Calculated properties

formula & symmetry & system & method & remark & result \\
\hline
SnSe & - & two-dimensional crystal, under an in-plane biaxial strain of +2% & SevenNet-0 (machine-learned potential) & - & E_strained − E_unstrained 4.568 meV per atom; mean in-plane stress (σ_xx + σ_yy)/2 (negative in compression) 0.714 N/m \\
SnCuAg & No. 139 & +2% strain along the [110] axis, no transverse cell relaxation & PET-MAD-S 1.6 (machine-learned potential) & - & E_strained − E_unstrained 2.048 meV per atom; uniaxial normal stress (compression negative) 1.752 GPa \\
SiO2 & Fd-3m & +2.4% uniaxial strain along [001] & r2SCAN & - & E_strained − E_unstrained 2.669 meV per atom; uniaxial normal stress (compression negative) 2.240 GPa \\
VTiTa2C4 & No. 10 & +3% biaxial strain parallel to (001) & MACE-MPA-0 (machine-learned potential) & - & E_strained − E_unstrained 33.33 meV per atom; average in-plane stress (tensile positive) 16.41 GPa \\
LiNaH2 & No. 123 & (001) biaxial strain, ε_∥ = +2%, ε_⊥ = 0 & PET-OMAD-S+D3(BJ) (machine-learned potential) & - & E_strained − E_unstrained 1.557 meV per atom; average in-plane stress (tensile positive) 1.081 GPa \\
ZnMgO2 & No. 31 & +2% biaxial strain parallel to (001) & rigid-ion Morse (force field) & - & E_strained − E_unstrained 3.362 meV per atom; average in-plane stress (tensile positive) 1.807 GPa \\
full-Heusler Co2FeSi & - & +0.5% biaxial strain parallel to (001) & MACE-MPA-0 (machine-learned potential) & - & E_strained − E_unstrained 0.286 meV per atom; average in-plane stress (tensile positive) 0.850 GPa \\
SnSi3 & No. 164 & (10-10) biaxial strain, ε_∥ = -1.5%, ε_⊥ = 0 & PET-OMat-S (machine-learned potential) & - & E_strained − E_unstrained 6.062 meV per atom; average in-plane stress (tensile positive) -2.747 GPa \\
Al4Te2SeS & No. 156 & -1.5% biaxial strain parallel to (0001) & PBE+D3(BJ) & - & E_strained − E_unstrained 3.945 meV per atom; average in-plane stress (tensile positive) -1.587 GPa \\
EuGaAl3 & I-4m2 & +2% biaxial strain in the (001) plane, other dimensions held & SevenNet-l3i5 (machine-learned potential) & - & E_strained − E_unstrained 5.462 meV per atom; average in-plane stress (tensile positive) 1.947 GPa \\
21R-SiC & No. 160 & (0001) biaxial strain, ε_∥ = +1.6%, ε_⊥ = 0 & Vashishta (force field) & - & E_strained − E_unstrained 8.465 meV per atom; average in-plane stress (tensile positive) 7.777 GPa \\
GeSiN2O & No. 8 & -1% biaxial strain parallel to (001) & PBEsol & - & E_strained − E_unstrained 2.408 meV per atom; average in-plane stress (tensile positive) -2.717 GPa \\
trigonal Te & P3221 & -2.25% biaxial strain in the (0001) plane & vdW-DF2 & doubtful: it relaxed to a cell whose proportions differ from the given one's by over 8% & E_strained − E_unstrained 3.543 meV per atom; average in-plane stress (tensile positive) -0.599 GPa \\
Lu2YLaO6 & No. 6 & -2% [100] uniaxial strain & r2SCAN & - & E_strained − E_unstrained 2.444 meV per atom; uniaxial normal stress (compression negative) -2.560 GPa \\
ZnCdSSe & No. 25 & +3.6% [010] uniaxial strain & CHGNet 0.3.0 (machine-learned potential) & - & E_strained − E_unstrained 3.320 meV per atom; uniaxial normal stress (compression negative) 1.088 GPa \\
PtMnTe2 & No. 164 & +1.5% [11-20] uniaxial strain & MACE-MPA-0 (machine-learned potential) & - & E_strained − E_unstrained -0.179 meV per atom; uniaxial normal stress (compression negative) 0.042 GPa \\
Cd7S5Se2 & No. 160 & -4.5% biaxial strain parallel to (0001) & PBE & - & E_strained − E_unstrained 31.80 meV per atom; average in-plane stress (tensile positive) -4.241 GPa \\
BiCuOTe & No. 129 & +1% biaxial strain parallel to (100) & PET-OMat-S (machine-learned potential) & - & E_strained − E_unstrained 1.291 meV per atom; average in-plane stress (tensile positive) 1.004 GPa \\
Sr2NaSiI & No. 99 & shear strain of +4.5% between the [100] and [001] directions & PBEsol & - & E_strained − E_unstrained 0.503 meV per atom; stress in shear 0.085 GPa \\
SnCs2BrI5 & No. 107 & +2.4% biaxial strain parallel to (001) & PET-MAD-S 1.6 (machine-learned potential) & - & E_strained − E_unstrained 1.941 meV per atom; average in-plane stress (tensile positive) 0.327 GPa \\
HfO2 & No. 12 & -0.8% biaxial strain parallel to (100) & r2SCAN & - & E_strained − E_unstrained 1.773 meV per atom; average in-plane stress (tensile positive) -2.341 GPa \\
zinc-blende GaSb & - & (001) biaxial strain, ε_∥ = +4.5%, ε_⊥ = 0 & MACE-MPA-0 (machine-learned potential) & - & E_strained − E_unstrained 37.27 meV per atom; average in-plane stress (tensile positive) 4.052 GPa \\
InAlGa6P8 & No. 6 & +1.6% [010] uniaxial strain & CHGNet 0.3.0+D3(BJ) (machine-learned potential) & - & E_strained − E_unstrained 0.648 meV per atom; uniaxial normal stress (compression negative) 0.614 GPa \\
Bi2Sb2Se3Te3 & No. 160 & -1% biaxial strain parallel to (0001) & PBE+D3(BJ) & - & E_strained − E_unstrained 1.477 meV per atom; average in-plane stress (tensile positive) -0.793 GPa \\
ZrCe & No. 166 & +1.5% biaxial strain parallel to (0001) & SevenNet-0 (machine-learned potential) & - & E_strained − E_unstrained 0.335 meV per atom; average in-plane stress (tensile positive) 0.117 GPa \\
WAlGaO6 & No. 113 & -1% biaxial strain parallel to (001) & SevenNet-0+D3(BJ) (machine-learned potential) & - & E_strained − E_unstrained 2.201 meV per atom; average in-plane stress (tensile positive) -3.482 GPa \\
WSe2 & - & two-dimensional crystal, under an in-plane biaxial strain of +1% & PBE & - & E_strained − E_unstrained 2.328 meV per atom; mean in-plane stress (σ_xx + σ_yy)/2 (negative in compression) 1.371 N/m \\
Sn2PI & No. 26 & -2.25% biaxial strain parallel to (100) & LDA & doubtful: it includes the strain energy of another functional's geometry & E_strained − E_unstrained -6.098 meV per atom \\
In8P3As5 & No. 6 & +1% biaxial strain parallel to (001) & GFN1-xTB (tight binding) & - & E_strained − E_unstrained 1.557 meV per atom; average in-plane stress (tensile positive) 0.896 GPa \\
CaF2 & Fm-3m & +2% biaxial strain in the (001) plane, other dimensions held & SevenNet-0+D3(BJ) (machine-learned potential) & - & E_strained − E_unstrained 6.148 meV per atom; average in-plane stress (tensile positive) 3.515 GPa \\
HfZrSi2 & Pmc21 & +0.8% biaxial strain in the (010) plane & SevenNet-l3i5 (machine-learned potential) & - & E_strained − E_unstrained 1.759 meV per atom; average in-plane stress (tensile positive) 1.996 GPa \\
Hg2SnCdSe4 & No. 47 & -3% biaxial strain parallel to (001) & MACE-MPA-0 (machine-learned potential) & - & E_strained − E_unstrained 10.80 meV per atom; average in-plane stress (tensile positive) -2.346 GPa \\